When CdMgP4Si2 (I-4, tetragonal) is calculated with HSE06 hybrid DFT, the theoretical maximum gap around the Fermi energy is 2.130 eV and the theoretical energy of the lowest unoccupied state relative to the highest occupied state is 2.130 eV.

When a P_O center in Ga2O4Zn spinel (substituted fraction x = 1/16) is calculated with r2SCAN meta-GGA, the theoretical maximum gap around the Fermi energy is 1.219 eV and the theoretical energy of the lowest unoccupied state relative to the highest occupied state is 0.000 eV.

We ran HSE06 hybrid DFT on KAuC2 (potassium gold carbide) (P4/mmm, tetragonal) and found that its theoretical maximum gap around the Fermi energy is 2.662 eV and its theoretical energy of the lowest unoccupied state relative to the highest occupied state is 2.662 eV.

We ran r2SCAN meta-GGA on a V_S^{0} center in tavorite FLiNiO4S (cell size N_atoms = 32) and found that its theoretical maximum gap around the Fermi energy is 1.040 eV and its theoretical energy of the lowest unoccupied state relative to the highest occupied state is 1.040 eV.